## Cu5 supported on trimethylsilylated α-cristobalite SiO2(101) with OSiMe3 and OH surface densities of 2.4 and 2.4 nm⁻², respectively, most stable configuration found, no reaction with the surface
r2SCAN+rVV10 results
remark: this method missed its lab check; may include a change of the surface itself; an atom lies within the surface; rests on an intact structure that is metastable against reacting with the surface
energy cost of dividing into two surface-bound clusters with 3 and 2 atoms: 1.48 eV